Calculated properties

According to HSE06, In6Ga2N5As3 (space group P3m1, trigonal) has a DOS within ~0.4 eV of EF of 0.077 states/eV per atom.
At the rVV10 level, a 2D sheet of Sn3TeSe8 shows an E_vac − E_CBM of 5.32 eV.
According to r2SCAN, the (10-10) surface plane of La3Rh2AgIn3 (space group P-62m, hexagonal) (6.5-Å-thick slab) has a mean nearest-neighbour distance of 2.819 Å, a geometric slab thickness excluding atomic radii of 5.359 Å and a shortest interatomic distance of 2.732 Å.
At the r2SCAN-L level, PdCuZnAl (space group P4mm, tetragonal) shows a DOS within ~0.4 eV of EF of 0.272 states/eV per atom.
At the rev-vdW-DF2 level, La4RuZn2 (space group C2/m, monoclinic) shows a computed electronic band gap of 0.00 eV.
According to r2SCAN, the (110) surface plane of Ba2SrSeO6 (space group Fm-3m, cubic) (5.9-Å-thick slab) has an E_vac − E_CBM of 2.34 eV.
According to r2SCAN, the (010) surface plane of TiRh6Al5 (space group Cmmm, orthorhombic) (6.3-Å-thick slab) has a computed electronic band gap of 0.00 eV.
According to SCAN+rVV10, Ir3PtCu4 (space group C2/m, monoclinic) (remark: doubtful: it includes the strain energy of another functional's geometry) has a formation enthalpy of 0.16 eV per atom.
At the HSE06 level, LaRuIn (space group P-62m, hexagonal) (remark: doubtful: it includes the strain energy of another functional's geometry) shows a formation enthalpy of -0.39 eV per atom.
According to PBEsol, Cs2Tl3I2Br3 (space group C2/m, monoclinic) has a formation enthalpy of -1.20 eV per atom.
At the PBEsol level, the (10-10) surface plane of Ba2Pd6CuP (space group R-3m, rhombohedral) (7.8-Å-thick slab) shows a surface formation energy of 0.99 J m-2.
According to PET-OMat-S (machine-learned potential), Ge_{In} (site 2 of 2) in In2GaAl3P6 (space group Pm, monoclinic) (1-in-4 replacement) has a substitution energy E_sub of 0.74 eV.